DFT results

r2SCAN, of the electrons alone, at long wavelengths run on Sr3Ga2Ge4O14 (space group P321) finished: real part of the refractive index = 1.822, refractive index anisotropy (Δn) = 0.017
r2SCAN, of the electrons alone, at long wavelengths run on Ag3PS4 (space group I-42m, #121) finished: real part of the refractive index = 2.568, refractive index anisotropy (Δn) = 0.011
r2SCAN, of the electrons alone, at long wavelengths run on K2MoO4 (space group C2/m, #12) finished: real part of the refractive index = 1.612, refractive index anisotropy (Δn) = 0.010
r2SCAN, of the electrons alone, at long wavelengths run on ZrNbO3(PO4) (space group P-3, #147) finished: real part of the refractive index = 1.706, refractive index anisotropy (Δn) = 0.033
r2SCAN, of the electrons alone, at long wavelengths run on NaLi5As2 (space group R-3m) finished: real part of the refractive index = 2.661, refractive index anisotropy (Δn) = 0.011
r2SCAN, of the electrons alone, at long wavelengths run on NaIn(OH)4 (space group P1, #1) finished: real part of the refractive index = 1.634, refractive index anisotropy (Δn) = 0.048
r2SCAN, of the electrons alone, at long wavelengths run on Hf2SiO6 (space group Imm2) finished: real part of the refractive index = 2.029, refractive index anisotropy (Δn) = 0.158
r2SCAN, of the electrons alone, at long wavelengths run on Li2BeCl4 (space group I-42m, #121) finished: real part of the refractive index = 1.560, refractive index anisotropy (Δn) = 0.006
r2SCAN, of the electrons alone, at long wavelengths run on Rb2Cd2W3O12 (space group R3, #146) finished: real part of the refractive index = 1.694, refractive index anisotropy (Δn) = 0.009
r2SCAN, of the electrons alone, at long wavelengths run on AgBiS2 (space group R-3m) finished: real part of the refractive index = 3.826, refractive index anisotropy (Δn) = 0.472
r2SCAN, of the electrons alone run on K2PtAs2 (space group Cmcm, #63) finished: real part of the refractive index = 2.854
r2SCAN, of the electrons alone, at long wavelengths run on Ge2As2Se3S2 (space group P-3m1, #164) finished: real part of the refractive index = 5.734, refractive index anisotropy (Δn) = 2.342